Computed values

When the reaction TiCpCl3* → TiCl3* + (Cp)* on Al-terminated γ-TiAl(110) precovered with 7.3 Cl per nm² (1.37 nm² cell) is calculated with harmonic transition-state theory on RPBE//rev-vdW-DF2 (remark: the surface itself rearranges; may include the slab's own magnetism; the layer rearranges into a lower form than its reference; the program warned about an electronic state; counts from the reactant's rearranged layer; the search may have missed a lower arrangement of the layer; may include a further rebuilding of the surface; the layer is metastable; a lower path may have been missed; only an estimate, as no saddle converged; may be too fast, as any rise to the separated fragments isn't counted; the reactant is unbound in this method, so this means little), the log10 of the forward rate constant in s⁻¹ (200 °C) is -17.0, the log10 of the forward rate constant in s⁻¹ (300 °C) is -11.7 and the log10 of the forward rate constant in s⁻¹ (400 °C) is -8.1.